DFT results

1. glassy InGaZnO4, O atom (neighbours Ga at 1.91 Å (which has 5 O), In at 2.11 Å (5 O), In at 2.15 Å (6 O); 2.41 Å from the defect) at an O vacancy (charge 0; the missing O was bonded to 1 In and 3 Ga; nearest metals Ga at 1.8 Å, Ga at 2.3 Å, Ga at 2.3 Å, In at 2.4 Å and Ga at 3.6 Å), smeared by 1 eV, energy axis anchored to the peak position measured for ZnO: LAK with a full core hole on r2SCAN geometries (remark: such values missed their lab check; a learned potential made the glass; it may ionize in a larger cell) O K-edge NEXAFS peak position (5th of 5) 544.9 eV
2. amorphous SiO2 with 4.1 OH per nm², reaction O-H* + Hf(NMe2)4 → O-Hf(NMe2)3* + HNMe2 (Hf(NMe2)4 = tetrakis(dimethylamido)hafnium) at a full inhibitor layer of tris(dimethylamino)(methyl)silane (bound by SiMe(NMe2)3 + H* → SiC5H15N2* + C2H7N; 1.4 per nm²), 1.45 nm² cell: r2SCAN+rVV10 (remark: one patch of a glass that a learned potential made; the slab has a lower form) Bader charge on the reacting O atom in the transition state -1.58 e, Bader charge on the reacting H atom in the transition state 0.50 e, Bader charge on the reacting Hf atom in the transition state 2.40 e, Bader charge on the reacting N atom in the transition state -1.23 e